Simulation summary

## CdAsS2Br (No. 12)
rMS-RPBEl results
remark: doubtful: it relaxed to a cell whose proportions differ from the given one's by over 8%
hole mass (harmonic mean over directions): 1.360 m_e

## Pb3SiO8 (No. 65)
SCAN+rVV10 results
volume: 12.2 Å³/atom

## Cs2BaCl4 (No. 139)
r2SCAN results
calculated smallest direct gap: 5.293 eV

## ScZr3O (No. 221)
SOGGA11 results
lowest optical phonon at the zone centre (negative if imaginary): 125.2 cm⁻¹

## Mg2PbGeAs4 (No. 82)
MACE-MPA-0 (machine-learned potential) results
bulk modulus: 47 GPa

## TiCuRhGa (F-43m)
PBEsol results
Poisson's ratio (Hill average): 0.406

## ordered CaSn0.5Ge0.5S2 (No. 10), fixed Ca2SnGeSe4 cell
SevenNet-l3i5 (machine-learned potential) results
remark: without LO-TO splitting
highest zone-center phonon: 218 cm-1

## Zr5TaAu2 (No. 115)
PBEsol results
lowest optical phonon at the zone centre (negative if imaginary): 87.53 cm⁻¹